Computed values

1. LiBO2 (P2_12_12_1), gap: HSE06, wavelength: 193, thickness: 500: r²SCAN with independent particles and HSE06's gap, at 193 nm refractive index at 193 nm (for photon energies below the direct gap) 1.74, birefringence at 193 nm (if below the direct band gap) 0.009
2. YCd2 (I4/mmm): DFT (r2SCAN) modulus of rigidity 25 GPa, Young's modulus of elasticity 65 GPa